Calculated properties

LAK ΔSCF on r2SCAN geometries predicts that an In atom (with a share of the trapped electrons; neighbours O at 2.17 and 2.26 Å; nearest metal Zn at 3.33 Å; 3.12 Å from the defect) at interstitial H (charge -1; as a hydroxyl; nearest metals Ga at 2.5 Å, Zn at 2.7 Å, In at 2.8 Å, In at 3.1 Å and In at 3.1 Å) in low-density a-InGaZnO₄ (ρ = 4.75 g/cm³) (remark: not checked against measurements; a learned potential made the glass; metals trap two of the electrons, and in HSE06 such forms are almost never as stable as charge +1; includes a lasting rearrangement of the glass; without the cell's charged background, about 0.2 eV higher per unit of positive charge) has an In 3d XPS binding energy shift vs. the mean over In atoms in the defect-free film of -0.61 eV.
r2SCAN+rVV10 predicts that the band of the C-C stretch of CH bonded to two C and Ru (the higher in wavenumber of 2 such; 2 modes per cell) at the reacting site after the step O-H* + RuCp2 → O-Ru(C5H5)* + CpH on α-cristobalite SiO2(101) with 4.9 single silanols per nm² (1.6 nm² cell) (remark: the product may have lower forms) has a mean length of the bonds involved in the stretch of 1.436 angstrom, a Cartesian interatomic force constant along the bond of 27.5 eV/Å² and a relative contribution of the named vibration to the band of 70 %.
rev-vdW-DF2//r2SCAN+rVV10 predicts that the reaction [C2H5O]* + Ru(dmbd)(CO)3 → [C2H5O]Ru(dmbd)(CO)2* + CO (Ru(dmbd)(CO)3 = tricarbonyl(2,3-dimethylbutadiene)ruthenium) at a full inhibitor layer of ethanol (bound by EtOH → C2H5O* + ½ H2; 5.7 per nm²), less one molecule per cell, on Ru (0001), bare (1.57 nm² supercell) (remark: not checked against measurements; the top may be a constrained point on the way into the layer) has a ΔETS (vs. separated reactants) of 1.01 eV.
r2SCAN molecular dynamics predicts that the recoil ejection of SiF2 from the surface of HF-modified Si(100) (5.1 HF nm⁻² added to the bare p(2×2) buckled-dimer surface) (SiF₂ with 2 Si-Si bonds to the surface given 5.607 eV of translational energy straight out along the normal, its Si starting 1.37 Å under the highest atom, single run in a 1.18 nm² cell at 0 K) has a change in potential energy ΔU at t = 13.3 fs of 0.80 eV, a change in potential energy ΔU at t = 28.3 fs of 2.09 eV, a change in potential energy ΔU at t = 47.8 fs of 3.54 eV, a change in potential energy ΔU at t = 83.8 fs of 4.76 eV, a change in potential energy ΔU at t = 155.8 fs of 3.96 eV and a change in potential energy ΔU at t = 220.3 fs of 4.42 eV.
transition-state theory on r2SCAN+rVV10 predicts that the etch step *Hf + *OH + HF(g) → *Hf-F + H2O(g) (HF turning OH into H2O) on hydroxylated monoclinic HfO2(001), with 7.6 bridging OH per nm² (1.06 nm² cell) (remark: not checked against measurements; the barrier may be largely the molecule's release from another site; the products lie above the transition state) has a log10 of the gas-surface reaction rate per open site in s⁻¹ at 1 Torr and 600 °C, gas phase as the initial state of 4.9, a log10 of the surface reaction rate constant in s⁻¹ at 25 °C, from the adsorbed state of 8.3, a log10 of the surface reaction rate constant in s⁻¹ at 250 °C, from the adsorbed state of 10.2 and a log10 of the surface reaction rate constant in s⁻¹ at 600 °C, from the adsorbed state of 11.2.